Simulation summary

[r2SCAN+rVV10] Rh4In3Bi in Im-3m: calculated density = 11.75 g/cm^3, energy above the convex hull of competing phases = 152 meV/atom, cohesive energy (E_coh) = 4.52 eV per atom, density of states at the Fermi level = 0.72 per eV per atom